DFT results

When Ta₆PtPd (P4/mmm, No. 123) is calculated with GGA-PBE, the electronic density of states near the Fermi level (within about 0.2 eV) is 0.950 states/eV per atom.
We ran PBE+D3(BJ) on MoReSe₄ (Cm, No. 8) (in the MoReTe₄ lattice) and found that its electronic density of states near the Fermi level (within about 0.2 eV) is 0.489 states/eV per atom, its degree of spin polarisation around EF is -2.30 % and its largest atomic spin magnetic moment is 0.188 μ_B.
We ran PBE+SOC on ordered Si₀.₅Ge₀.₅ (I-4m2, No. 119) and found that its electronic density of states near the Fermi level (within about 0.2 eV) is 0.360 states/eV per atom and its average band velocity magnitude at EF is 13.51 10⁵ m/s.
When Nb₂CAs MAX phase (P6₃/mmc, No. 194) (+2.4% equibiaxial strain in (0001)) is calculated with LDA+SOC, the electronic density of states near the Fermi level (within about 0.2 eV) is 0.339 states/eV per atom.
We ran SCAN on Cu2PtNi (P3m1) and found that its electronic density of states near the Fermi level (within about 0.2 eV) is 0.545 states/eV per atom, its average band velocity magnitude at EF is 4.971 10⁵ m/s, its degree of spin polarisation around EF is -39.70 % and its largest atomic spin magnetic moment is 1.051 μ_B.
When IrCo (P63/mmc) is calculated with GGA-PBE (remark: not the ground state), the electronic density of states near the Fermi level (within about 0.2 eV) is 1.401 states/eV per atom, the average band velocity magnitude at EF is 3.132 10⁵ m/s, the degree of spin polarisation around EF is -14.57 % and the largest atomic spin magnetic moment is 1.530 μ_B.
We ran GGA-PBE on Ag₃Zn₃Ge₂ (Pmm2, No. 25) (+2.4% equibiaxial strain in (001)) and found that its electronic density of states near the Fermi level (within about 0.2 eV) is 0.365 states/eV per atom, its strain energy is 3.328 meV/atom and its mean in-plane stress (negative in compression) is 1.256 GPa.
When Ta₂Mo₂CN₃ (C2/m, No. 12) is calculated with r²SCAN, the electronic density of states near the Fermi level (within about 0.2 eV) is 0.207 states/eV per atom.